crystal & case & functional & remark & transition-state energy (relative to the free gas and the empty glass) [eV] & activation barrier (from the molecule's lowest state beside the bond) [eV] \\
\hline
non-crystalline SiO$_{2}$ & reaction Si-O + HF → Si-F + H-O of one molecule with one Si-O bond, breaking one 1.63 Å bond, chosen for its low saddle-point energy, between an attacked Si with 4 O ligands and a leaving O linking 2 Si at an angle of 125° & r2SCAN+rVV10 & barely checked against measurements; a learned potential made the glass; probably about 0.2 eV too low, to judge by coupled cluster on molecules & 0.44 & 0.90 \\